{"compound": "HCl/GaAs(110) (6.7 molecules nm⁻² adsorbed on the clean surface)", "system": "removal of one surface atom as GaCl3(g), in-plane supercell area: 1.35 nm2", "method": "rev-vdW-DF2//r2SCAN+rVV10", "remark": "not checked against measurements; a rebuilt layer, which a real surface needn't reach; an upper bound", "E_removal (easiest site found, any ligands from the surface) [eV]": 2.27}
{"compound": "initially bare Si₀.₅Ge₀.₅(100)-p(2×2) with buckled dimers after adsorption of 9.8 H per nm²", "system": "removal of one surface atom as SiH4(g), in-plane supercell area: 1.23 nm2", "method": "HSE06//r2SCAN+rVV10", "remark": "not checked against measurements; a rebuilt layer, which a real surface needn't reach; an upper bound; one random arrangement of the alloy", "E_removal (easiest site found, any ligands from the surface) [eV]": 3.18}
{"compound": "initially bare Ru(10-10), after adsorbing 17.4 F per nm²", "system": "removal of one surface atom as RuF3(g), 0.92 nm² cell", "method": "RPBE//r2SCAN+rVV10", "remark": "not checked against measurements; a rebuilt layer, which a real surface needn't reach; an upper bound; its electronic state is in doubt; r2SCAN+rVV10's magnetism here may be an artefact", "E_removal (easiest site found, any ligands from the surface) [eV]": 1.38}
{"compound": "Ge(110):H, one H on each top Ge atom, after substituting Br for 8.8 H per nm²", "system": "removal of one surface atom as GeBr(g), in-plane supercell area: 1.36 nm2", "method": "RPBE//r2SCAN+rVV10", "remark": "not checked against measurements; a rebuilt layer, which a real surface needn't reach; an upper bound", "E_removal (easiest site found, any ligands from the surface) [eV]": 2.39}
{"compound": "initially unpassivated niobium (110) surface with nitrogen adsorbed to an areal density of 1.1 atoms/nm²", "system": "removal of one surface atom as Nb(g), in-plane supercell area: 0.92 nm2", "method": "rev-vdW-DF2//r2SCAN+rVV10", "remark": "not checked against measurements; an upper bound", "E_removal (easiest site found, any ligands from the surface) [eV]": 8.98}
{"compound": "rearranged m-ZrO₂(001) slab with HCl adsorbed on the bare surface at an areal density of 8.4 nm⁻²", "system": "removal of one surface atom as ZrCl4(g), in-plane supercell area: 1.07 nm2", "method": "HSE06//r2SCAN+rVV10", "remark": "not checked against measurements; a rebuilt layer, which a real surface needn't reach; an upper bound", "E_removal (easiest site found, any ligands from the surface) [eV]": 0.94}
{"compound": "β-Si₃N₄(0001) terminated with 6.0 OH and 6.0 NH per nm², at an adsorbed HF coverage of 2.7 per nm²", "system": "removal of one surface atom as NH3(g), in-plane supercell area: 1.50 nm2", "method": "RPBE//r2SCAN+rVV10", "remark": "not checked against measurements; a rebuilt layer, which a real surface needn't reach; an upper bound; the starting surface has a lower form", "E_removal (easiest site found, any ligands from the surface) [eV]": 0.25}
{"compound": "initially bare Rh(111), after adsorbing 24.1 F per nm²", "system": "removal of one surface atom as RhF3(g), 0.75 nm² cell", "method": "RPBE//r2SCAN+rVV10", "remark": "not checked against measurements; a rebuilt layer, which a real surface needn't reach; an upper bound; r2SCAN+rVV10's magnetism here may be an artefact", "E_removal (easiest site found, any ligands from the surface) [eV]": 2.20}
{"compound": "α-quartz SiO₂(0001) slab with 9.7 F per nm², in which 4.2 O per nm² had each been exchanged for 2 F", "system": "removal of one surface atom as SiF4(g), in-plane supercell area: 1.44 nm2", "method": "r2SCAN+rVV10", "remark": "not checked against measurements; an upper bound", "E_removal (easiest site found, any ligands from the surface) [eV]": 1.86}
{"compound": "hydroxylated (111) surface of bixbyite Y₂O₃ with 3.1 bridging OH groups per nm², following adsorption of 4.1 HCl per nm²", "system": "removal of one surface atom as YCl3(g), in-plane supercell area: 1.94 nm2", "method": "HSE06//r2SCAN+rVV10", "remark": "not checked against measurements; a rebuilt layer, which a real surface needn't reach; an upper bound", "E_removal (easiest site found, any ligands from the surface) [eV]": 6.01}
{"compound": "initially unpassivated iridium (100) surface with fluorine adsorbed to an areal density of 20.4 atoms/nm²", "system": "removal of one surface atom as IrF4(g), in-plane supercell area: 1.18 nm2", "method": "RPBE//r2SCAN+rVV10", "remark": "not checked against measurements; a rebuilt layer, which a real surface needn't reach; an upper bound", "E_removal (easiest site found, any ligands from the surface) [eV]": -0.21}
{"compound": "initially unpassivated palladium (111) surface with chlorine adsorbed to an areal density of 5.1 atoms/nm²", "system": "removal of one surface atom as Pd(g), in-plane supercell area: 0.79 nm2", "method": "rev-vdW-DF2//r2SCAN+rVV10", "remark": "not checked against measurements; an upper bound; its electronic state is in doubt; r2SCAN+rVV10's magnetism here may be an artefact", "E_removal (easiest site found, any ligands from the surface) [eV]": 4.58}
{"compound": "formerly bare VN(100) after exchanging 3.0 N per nm² for Cl at 3 Cl per N", "system": "removal of one surface atom as VCl4(g), in-plane supercell area: 0.67 nm2", "method": "r2SCAN+rVV10", "remark": "not checked against measurements; a rebuilt layer, which a real surface needn't reach; an upper bound; its electronic state is in doubt", "E_removal (easiest site found, any ligands from the surface) [eV]": 3.68}
{"compound": "initially clean monoclinic WO₃(001) with 0.9 O per nm² each replaced by 2 F", "system": "removal of one surface atom as WO2F2(g), in-plane supercell area: 1.08 nm2", "method": "rev-vdW-DF2//r2SCAN+rVV10", "remark": "not checked against measurements; an upper bound", "E_removal (easiest site found, any ligands from the surface) [eV]": 3.99}
{"compound": "bare ZrN(100) following oxygen adsorption, 4.8 × 10¹⁴ cm⁻² O added", "system": "removal of one surface atom as ZrO2(g), in-plane supercell area: 0.84 nm2", "method": "rev-vdW-DF2//r2SCAN+rVV10", "remark": "not checked against measurements; a rebuilt layer, which a real surface needn't reach; an upper bound", "E_removal (easiest site found, any ligands from the surface) [eV]": 10.40}
{"compound": "initially bare 4H-SiC(11-20), after adsorbing 3.7 S per nm²", "system": "removal of one surface atom as SiS(g), 1.07 nm² cell", "method": "r2SCAN+rVV10", "remark": "not checked against measurements; an upper bound", "E_removal (easiest site found, any ligands from the surface) [eV]": 6.25}
{"compound": "clean Mo(211) surface", "system": "removal of one surface atom as Mo(g), in-plane supercell area: 0.97 nm2", "method": "rev-vdW-DF2//r2SCAN+rVV10", "remark": "not checked against measurements; an upper bound; its electronic state is in doubt; r2SCAN+rVV10's magnetism here may be an artefact", "E_removal (easiest site found, any ligands from the surface) [eV]": 7.65}
{"compound": "GaN(101̄0) passivated by one NH₂ on each outermost Ga and one H on each outermost N, with 2.0 HF per nm² adsorbed", "system": "removal of one surface atom as NH3(g), in-plane supercell area: 0.99 nm2", "method": "rev-vdW-DF2//r2SCAN+rVV10", "remark": "not checked against measurements; an upper bound", "E_removal (easiest site found, any ligands from the surface) [eV]": 0.49}
{"compound": "surface formed by adsorbing HF on bare rutile SnO₂(110) at an areal density of 7.0 nm⁻²", "system": "removal of one surface atom as H2O(g), in-plane supercell area: 1.29 nm2", "method": "r2SCAN+rVV10", "remark": "not checked against measurements; an upper bound; sensitive to the slab's thickness", "E_removal (easiest site found, any ligands from the surface) [eV]": 0.95}
{"compound": "initially bare Si(100), with buckled dimers (p(2×2)), after adsorbing 5.1 HCl per nm²", "system": "removal of one surface atom as SiCl4(g), 1.18 nm² cell", "method": "HSE06//r2SCAN+rVV10", "remark": "not checked against measurements; a rebuilt layer, which a real surface needn't reach; an upper bound", "E_removal (easiest site found, any ligands from the surface) [eV]": 2.45}
{"compound": "hexagonal La₂O₃(0001) surface, bare to begin with, after 7.5 O per nm² were each replaced by 2 Cl", "system": "removal of one surface atom as LaCl3(g), in-plane supercell area: 1.20 nm2", "method": "HSE06//r2SCAN+rVV10", "remark": "not checked against measurements; a rebuilt layer, which a real surface needn't reach; an upper bound", "E_removal (easiest site found, any ligands from the surface) [eV]": 4.21}
{"compound": "amorphous Si2N2O with 1.7 NH2, 3.4 OH and 3.4 NH per nm², after adsorbing 5.1 HCl per nm²", "system": "removal of one surface atom as SiCl4(g), 1.18 nm² cell", "method": "RPBE//r2SCAN+rVV10", "remark": "not checked against measurements; a rebuilt layer, which a real surface needn't reach; an upper bound; one patch of a glass that a learned potential made; the starting surface has a lower form", "E_removal (easiest site found, any ligands from the surface) [eV]": 6.18}
{"compound": "initially bare NiSi(010), in the setting Pnma, whose b is the shortest axis, after adsorbing 10.6 O per nm²", "system": "removal of one surface atom as SiO(g), 1.13 nm² cell", "method": "r2SCAN+rVV10", "remark": "not checked against measurements; a rebuilt layer, which a real surface needn't reach; an upper bound; the starting surface has a lower form", "E_removal (easiest site found, any ligands from the surface) [eV]": 4.78}
{"compound": "initially unpassivated gold (100) surface with chlorine adsorbed to an areal density of 11.9 atoms/nm²", "system": "removal of one surface atom as AuCl3(g), in-plane supercell area: 1.34 nm2", "method": "r2SCAN+rVV10", "remark": "not checked against measurements; a rebuilt layer, which a real surface needn't reach; an upper bound", "E_removal (easiest site found, any ligands from the surface) [eV]": 2.49}